According to TASK on r2SCAN geometries, Ga-site-doped GaN (P63mc, [Cd]/([Cd]+[Ga]) = 6.25%, N_Cd = 2.7×10²¹ cm⁻³) (non-SOC calculation, ordered array of neutral impurities, host at its undoped r2SCAN lattice constants) (remark: not checked against measurements; its carriers are neither clearly free nor bound) has a CBM shift upon doping, with host-core alignment of 0.011 eV, an unfolded spectral weight of the conduction band minimum of 99 %, a cadmium character of the conduction band edge of 3.1 % and a difference in conduction band edge energy between spin channels (minority minus majority) of 0.039 eV.